{"compound": "low-density amorphous InGaZnO4 (5.24 g/cm³)", "system": "Zn atom (bonded to 4 O; 3.69 Å from the defect) at an O vacancy (charge +2; the missing O was bonded to 1 In, 2 Ga and 1 Zn; nearest metals Ga at 1.9 Å, Ga at 2.0 Å, Zn at 2.1 Å, In at 2.5 Å and Zn at 3.7 Å)", "method": "HSE06 on r2SCAN geometries", "remark": "such values missed their lab check; a learned potential made the glass; includes a lasting rearrangement of the glass", "QCC C_Q for Zn-67 [MHz]": 28.2}